First-principles data

GGA-PBEsol run on iron (Fe) (space group Fm-3m) finished: density of states N(E) averaged over approximately E_F ± 0.4 eV = 1.638 states/eV per atom, spin polarization P close to the Fermi level = -0.03 %, highest spin magnetic moment among all atomic sites = 0.004 μ_B [experimental value: Fe (fcc, Fm-3m): ordered moment 0.7 μB (for Fe, metastable fcc phase)]
LDA run on SiGe3S4Se4 (space group P1) finished: mean Si–neighbor distance (4 nearest neighbors) = 2.168 Å
GGA-PBE run on W2MoS6 (space group Cm), two-dimensional structure, N = 2 layers (remark: doubtful) finished: electron affinity (EA) = 3.95 eV
GGA-PBEsol run on ZrGe3Si2N8 (space group R-3m), neutral N-site vacancy (next to 3 Ge and 1 Si), 28-atom supercell finished: average outward relaxation of the first-neighbor shell around the defect = 0.263 Å, largest displacement of a host atom = 1.123 Å